DFT results

crystal & space group & system & experiment & functional & remark & result \\
\hline
Mg3Cd2ZnTe6 & P-4m2 & neutral Cd vacancy, 48-atom cell, from the pure elements & - & optB86b-vdW & doubtful: it includes the strain energy of another functional's geometry & E$_f$ 2.60 eV \\
IrCuAl$_2$ & Cmme & neutral Cu antisite on the Al site (CuAl) (14-fold site), 32-atom supercell & - & GGA-PBEsol & - & DOS within ~0.4 eV of E$_F$ 0.191 states/eV per atom \\
Nb$_8$Ni & I4/mmm & (100) face, 19.1 Å thick layer & - & HISS & - & DOS within ~0.2 eV of E$_F$ 0.732 states/eV per atom \\
orthorhombic Bi$_2$SiO$_5$ & Cmc2$_1$ & - & - & r²SCAN & - & E$_{onset}$ (α = 10 μm⁻¹) 4.824 eV; reflectivity at 589 nm 14.44 %; optical constant n at 589 nm 2.225; extinction coefficient k at 589 nm 0.000; optical constant n at 193 nm 2.580; extinction coefficient k at 193 nm 1.299 \\
SrPb$_2$O$_2$Cl$_2$ & C2/m & - & - & TASK & - & direction-averaged hole mass m$_h$ (harmonic mean) 2.864 mₑ \\
Mg$_2$MnNi$_3$ & P6$_3$/mmc & (10-10) face, 12.7 Å thick layer & - & HISS & - & total magnetic moment per atom 0.91 Bohr magnetons per atom \\
WRhPt & Imm2 & - & - & GGA-PBEsol & - & DOS within ~0.2 eV of E$_F$ 0.583 states/eV per atom; mean carrier speed at the Fermi energy 5.756 10⁵ m/s \\
Hg$_2$SSe & R3m & - & - & Stillinger-Weber (force field) & - & volume per atom 26.6 Å3/atom \\
SrSbO$_2$Cl & Cmcm & (100) face, 11.3 Å thick layer & - & r²SCAN & - & E$_{surf}$ 0.86 J m-2 \\
V$_4$ZnGeC$_2$ & P-6m2 & substitutional B on the C site (B$_{C}$), 1 of 8 replaced & - & mBEEF & - & DOS within ~0.4 eV of E$_F$ 0.656 states/eV per atom \\
Ce4Rh12Si & Im-3m & neutral Ce vacancy, 34-atom cell, from the pure elements & - & r²SCAN & - & E$_f$ 5.77 eV \\
TiVO$_4$ & P2$_1$/m & (010) face, 9.2 Å thick layer & - & HISS & - & ionization potential 7.68 eV \\
CaRuFeP2 & I-4m2 & - & - & GGA-PBEsol & - & DOS within ~0.4 eV of E$_F$ 0.443 states/eV per atom \\
MgY$_2$HfO$_6$ & P2$_1$/c & (010) face, 5.7 Å thick layer & - & GGA-PBEsol & - & electron affinity 2.34 eV \\
Zr$_3$Se & I-4 & - & - & GGA-PBEsol & - & E$_f$ -0.78 eV per atom \\
BaMnS2O8 & R-3 & - & - & PBEsol+DMFT & - & largest screened d-shell local moment in the paramagnetic phase 4.871 μB; max. d-shell μ$_{inst}$ 4.884 μB \\
Sc$_3$NO$_3$ & P2$_1$/m & (010) face, 4.7 Å thick layer & - & HSE12 & - & calculated electronic band gap 3.70 eV \\
Y$_2$Ni$_2$Ga & Immm & (010) face, 13.2 Å thick layer & - & r²SCAN+rVV10 & - & WF 3.84 eV \\
NbV$_4$W$_5$ & P4/mmm & (110) face, 4.4 Å thick layer & - & GGA-PBEsol & - & DOS within ~0.2 eV of E$_F$ 1.385 states/eV per atom \\
LaSc$_5$Zn$_4$ & P4/mmm & (101) face, 13.1 Å thick layer & - & LDA & - & DOS within ~0.2 eV of E$_F$ 1.251 states/eV per atom \\
ScInAlN$_3$ & C2/c & (010) face, 14.0 Å thick layer & - & LDA & doubtful: it includes the strain energy of another functional's geometry & E$_{surf}$ 2.47 J m-2 \\
Cd5HgSe6 & R3 & - & - & r²SCAN & - & cell parameter a 7.525 Å; c 42.56 Å \\
MgCN2 & P63/mmc & (11-20) surface, 8.1 Å film & - & r²SCAN+rVV10 & - & E$_{surf}$ 1.00 J m-2 \\
V & Pm-3n & (001) surface, 4.1 Å film & V (bcc, Im-3m): mean surface energy = 2.5 J/m² & GGA-PBEsol & - & E$_{surf}$ 2.95 J m-2 \\
Sr$_2$CaMg$_3$ & P4/mmm & - & - & r²SCAN+rVV10 & - & DOS within ~0.2 eV of E$_F$ 0.844 states/eV per atom \\
Ba$_3$CaMg & Cmcm & (001) face, 9.3 Å thick layer & - & HSEsol & - & calculated electronic band gap 0.00 eV \\
Zn$_4$P$_2$SbAs$_5$ & Cm & - & - & r²SCAN & - & Zn$_2$PSb$_3$–Zn$_2$PAs$_3$ mixing energy (Cmc21 endmembers as reference) -2.240 meV per atom \\
CdZnSe$_2$ & Pmn2$_1$ & (100) face, 4.1 Å thick layer & - & rev-vdW-DF2 & - & electron affinity 3.86 eV \\
NbRu$_2$Al & Fm-3m & substitutional vanadium on the Ru site, 1 of 16 replaced & - & HSE & - & DOS within ~0.4 eV of E$_F$ 0.025 states/eV per atom; spin polarization ratio near the Fermi energy -3.99 %; total magnetization of the cell 2.998 μB; largest atomic spin magnetic moment 2.323 μB \\
BaSb$_2$O$_4$ & C2/m & - & - & MS0 & - & direction-averaged hole mass m$_h$ (harmonic mean) 2.026 mₑ \\
Tl$_2$ZrBr$_6$ & R-3 & - & - & LDA & doubtful: it includes the strain energy of another functional's geometry & E$_f$ -1.42 eV per atom \\
LiBa2RuO6 & Fm-3m & - & - & GGA-PBEsol & doubtful & volume per atom 12.7 Å3/atom \\